First-principles data

scalar-relativistic r2SCAN run on neutral Ar atom interacting with a neutral Ti atom in vacuum, lowest-energy electronic solution found finished: gap from the lowest to the next electron configuration found with the atoms 1.3 Å apart = 0.02 eV, gap from the lowest to the next electron configuration found with the atoms 1.4 Å apart = 0.01 eV, gap from the lowest to the next electron configuration found with the atoms 1.5 Å apart = 0.01 eV, gap from the lowest to the next electron configuration found with the atoms 1.6 Å apart = 0.02 eV, gap from the lowest to the next electron configuration found with the atoms 1.8 Å apart = 0.03 eV, gap from the lowest to the next electron configuration found with the atoms 2 Å apart = 0.23 eV
GGA-PBEsol run on scandium-doped wurtzite GaN (50% of cation sites), (0001) epitaxial film, -3% biaxial strain, alloy modeled by one Ga₂₄Sc₂₄N₄₈ SQS (remark: the same calculation in r2SCAN+rVV10 missed its lab check) finished: ε∞ (E ⊥ c) = 6.31, extraordinary component of the high-frequency dielectric tensor, E ∥ c = 6.56
ωB97M-V//r2SCAN+rVV10 run on amorphous TiO2 with 4.1 OH per nm², reaction OH* + AcOH → OAc* + H2O (AcOH = acetic acid), 1.46 nm² cell (remark: not checked against measurements; one patch of a glass that a learned potential made) finished: reaction energy before product desorption, relative to the separated reactants = -1.22 eV, reaction energy from the separated reactants to the separated products = -0.74 eV, desorption energy E_des of the gas-phase product = 0.48 eV
B2GP-PLYP-D3(BJ)//ωB97X-D3(BJ) run on electron-impact ion-pair formation from gas-phase SiF(NCO) giving Si(NCO)⁺ and F⁻ (remark: not checked against measurements) finished: thermodynamic threshold energy at 0 K = 9.79 eV
r²SCAN run on Al-Sc compound Al₃Sc in No. 221, ordered fcc (L1_2), tensile axis ∥ [110], σ_ij = 0 except for the axial component finished: lowest phonon frequency at 15% tensile strain (small-supercell wavevectors, translational modes excluded, negative if imaginary) = 0.88 THz
RPBE//rev-vdW-DF2 run on CH₃CH₂CH₂ on Si-terminated MnP-type RhSi(011), axes b < a < c (remark: the same calculation in rev-vdW-DF2 missed its lab check) finished: ΔE_f [CH₄(g)/H₂(g) reference] = 1.90 eV
ωB97M-V/C-PCM//B3LYP-D4 run on acid hydrolysis of the Si–O bond in the SiO₂ cluster model Si(OSiH₃)₃-OH by aqueous H₃O⁺, 3 additional explicit H₂O, etchant at 1 mol L⁻¹, associative reaction path (remark: this method missed its lab check; probably too high, as the hydronium must stay beside the bond) finished: largest free energy barrier at 25 °C measured from the reactants or any preceding minimum = 75.8 kJ mol⁻¹, log10 k (Eyring, per bond, k in s⁻¹, 25 °C, 1 M etchant) = -0.5
RPBE run on Al self-interstitial diffusion along a grain boundary in CsCl-type RuAl (Σ3 symmetric tilt, plane (112), axis [11̄0]) (remark: not checked against measurements; the defect's lowest form includes an antisite, and might come apart) finished: defect segregation energy with respect to bulk RuAl (negative = bound) = -1.11 eV
HSE06-D3(BJ)//r2SCAN+rVV10 run on a-InGaZnO₄ with a surface OH coverage of 6.9 per nm², reaction O-H* + Hf(NMe2)4 → O-Hf(NMe2)3* + HNMe2 (Hf(NMe2)4 = tetrakis(dimethylamido)hafnium), simulation cell cross-section 1.16 nm² (remark: not checked against measurements; one patch of a glass that a learned potential made; the slab has a lower form) finished: reaction energy before product desorption, relative to the separated reactants = -2.88 eV, reaction energy from the separated reactants to the separated products = -2.06 eV, reaction energy between isolated reactants and isolated products, surface annealed = -2.15 eV, desorption energy E_des of the gas-phase product = 0.82 eV
rev-vdW-DF2 run on the reaction Ir(EtCp)(cod)* + H* → Ir(cod)* + EtCpH* on Si-terminated IrSi(011) (axes b < a < c), EtCpH: 1-ethylcyclopentadiene, cod: 1,5-cyclooctadiene (remark: this method missed its lab check; the path may rise further; the barrier may be far too high, as the path may not begin at the reactant's lowest pose; only an estimate, as no saddle converged) finished: activation energy relative to the separately adsorbed reactants = 1.89 eV
HSE06 on r2SCAN geometries run on 3C-SiC (space group F-43m) with 1.56% of the Si atoms replaced by As (7.6×10²⁰ cm⁻³), neutral dopants in a periodic supercell, undoped r2SCAN lattice parameters, without SOC (remark: this method missed its lab check) finished: calculated ΔE_g (undoped host, same electron density, jellium background) = -0.034 eV, conductivity effective mass of the undoped host with an equal electron concentration in jellium = 0.332 m_e, unscreened free-carrier plasma energy of the undoped crystal with as many electrons and a uniform neutralising background = 1.77 eV
CCSD(T)//ωB97X-D3(BJ) run on the gas-phase ion-pair formation e⁻ + AlMeCl → AlMe⁺ + Cl⁻ + e⁻ (remark: not checked against measurements) finished: thermodynamic threshold energy at 0 K = 7.88 eV
LAK on r2SCAN geometries run on amorphous phase of In-Ga-Zn-O with 3:1:1 cation stoichiometry, O atom (bonded to 3 In and 1 Zn at 2.03 to 2.32 Å), pristine, quenched model 1 (remark: such values missed their lab check; a learned potential made the glass) finished: ¹⁷O C_Q = -2.14 MHz
HSE06 on r2SCAN geometries run on Ti-doped InGaZnO₄ (R3m, 25% of In sites substituted, 3.1×10²¹ cm⁻³), periodically doped crystal, Ga and Zn segregated by layer, neutral dopants, cell held at the pristine r2SCAN size and shape, no spin-orbit interaction (remark: not checked against measurements) finished: calculated mean energy of the majority-spin Ti d level in the gap (above the valence band edge) = 2.68 eV, calculated bottom of the majority-spin Ti d level in the gap (above the valence band edge) = 2.54 eV, calculated top of the majority-spin Ti d level in the gap (above the valence band edge) = 2.74 eV, filling of the majority-spin Ti d level in the gap = 100 %, share on Ti of the majority-spin Ti d level in the gap = 87 %
r2SCAN + transition-state theory with a kT/h prefactor run on As• defect bonded to one each of Al, Ga and In near the Al₂O₃/In₀.₅Ga₀.₅As(001) (As-terminated) interface, 1.1 Å into the In0.5Ga0.5As from interface 1, the upper As-terminated (001) face of In0.5Ga0.5As against Al2O3, total charge +1, reaction: As-H → bare As + H in a nearby bond (remark: one path at one site in one model; the bonds that change differ from those named; may include a change elsewhere in the stack; not checked against measurements) finished: log10(k_rev/s⁻¹) with zero-point energy correction at 125 °C = 6.6, log10(k_rev/s⁻¹) with zero-point energy correction at 400 °C = 9.4
RPBE//r2SCAN+rVV10 run on N-adatom 2×2 surface of GaN(0001), covered with H, neutral Sn atom on Ga's site, periodic surface cell, 1.05 nm² (remark: r2SCAN+rVV10 missed its lab check; the dopant has lost some of that site's bonds; the polar slab has an unscreened field) finished: seg. energy (5th → 3rd atomic plane, negative if the 3rd is preferred) = -0.88 eV
DD-PBE0 on r2SCAN geometries run on added Mo atom in a-TiO₂, in charge state +6, mean value across supercells (remark: not checked against measurements; a learned potential made the glass; a saddle is unconfirmed; a lower path may be missing) finished: activation barrier for moving 10 Å from the ground-state site = 5.91 eV
ωB97M-V//ωB97X-D3(BJ) run on the gas-phase dissociation CH2=C=CH2⁺ → CH2C≡CH⁺ + H, parent molecule: allene (remark: not checked against measurements) finished: 0 K dissociation energy = 3.05 eV
rev-vdW-DF2 run on SiCl3N(CH3)2 adsorbed on Si-terminated ZrSi2(021) (axes c < a < b) (remark: this method missed its lab check on binding energies) finished: harmonic Gibbs free energy of adsorption at 10 Pa and 200 °C = 0.67 eV, harmonic Gibbs free energy of adsorption at 10 Pa and 300 °C = 0.94 eV, harmonic Gibbs free energy of adsorption at 10 Pa and 400 °C = 1.21 eV
PBEsol + a Boltzmann size-effect model run on hexagonal close-packed Re, (101̄0) surface orientation, [1̄21̄0] transport direction, no grain boundaries, purely diffuse surface scattering (remark: the lattice has imaginary phonons at 295 K in one or more functionals) finished: resistivity at 295 K for a film thickness of 5 nm = 20.7 μΩ cm, resistivity at 295 K for a film thickness of 10 nm = 17.3 μΩ cm, resistivity at 295 K for a film thickness of 20 nm = 15.6 μΩ cm
harmonic transition-state theory on optB88-vdW//rev-vdW-DF2 run on SiF₂N(CH₃)₂* → N(CH₃)₂* + SiF₂* on Ru/Si-terminated RuSi(110) with the CsCl structure (remark: the same calculation in rev-vdW-DF2 missed its lab check on barriers) finished: log10(k_f/s⁻¹) at 200 °C = 3.7, log10(k_f/s⁻¹) at 300 °C = 5.5, log10(k_f/s⁻¹) at 400 °C = 6.7, base-10 logarithm of the per-site reverse rate constant in s⁻¹ at 300 °C and unit coverages = 11.9
DD-PBE0 run on Cl_O in amorphous Ga-Zn oxide (Ga:Zn = 2:1), on a host O site, original nearest neighbours Ga (1.85 Å), Ga (2.03 Å), Zn (2.12 Å) and Zn (2.15 Å) (remark: a learned potential made the glass; not checked against measurements; one site in one model) finished: transition level (-/+) below E_c = 0.16 eV
scalar-relativistic r2SCAN run on neutral Mg atom interacting with a neutral Se atom in vacuum, state: lowest found, energy reference: free atoms (remark: not checked against measurements) finished: interatomic potential at 0.2 Å = 7819.3 eV, interatomic potential at 0.25 Å = 4914.8 eV, interatomic potential at 0.3 Å = 3217.7 eV, interatomic potential at 0.35 Å = 2181.3 eV, interatomic potential at 0.4 Å = 1530.4 eV, interatomic potential at 0.45 Å = 1111.0 eV
DD-PBE0 run on Cl_O in amorphous In-Zn oxide (In:Zn = 1:2), on O site, pre-defect bond distances to Zn/In/In = 1.88/2.03/2.05 Å (remark: a learned potential made the glass; not checked against measurements; one site in one model; the ion has left its site, so it's more like an interstitial near a neutral vacancy; includes a lasting rearrangement of the glass) finished: transition level (-/+) below E_c = -0.22 eV